Relaxed structures from a DFT study of the gas-phase reaction MoO2Br2 + SiF(OSiH3)3 → MoO(OSi(OSiH3)3)Br2F; second reactant: a molecular model of a fluoride, surface modeled: silica

They can include metastable forms and fragments. Learned potentials proposed many of the starting structures.

A free molecule (2 Br, 1 F, 9 H, 1 Mo, 5 O and 4 Si atoms, singlet), relaxed in ωB97X-D3(BJ):
22
pbc="F F F"
Mo 0.565 -1.064 -2.251
Br 1.031 1.109 -3.261
Br -0.914 -2.646 -1.038
F -0.618 -1.353 -3.643
O 1.856 -1.978 -2.663
O 1.019 -0.426 -0.609
Si 0.443 0.149 0.843
O 0.619 -0.989 1.95
Si -0.157 -2.288 2.612
H 0.414 -3.535 2.055
H 0.07 -2.237 4.075
H -1.609 -2.207 2.323
O -1.11 0.538 0.627
Si -2.196 0.631 -0.598
H -1.504 0.304 -1.876
H -2.688 2.024 -0.699
H -3.307 -0.317 -0.383
O 1.326 1.439 1.21
Si 1.627 2.894 0.486
H 2.858 2.791 -0.332
H 0.475 3.253 -0.38
H 1.8 3.907 1.552
